When the (010) surface of Ti6CN5 (C2/m) (4.5 Å film) is calculated with DFT (PBE), the density of states within about 0.2 eV of the Fermi level is 0.420 states/eV per atom.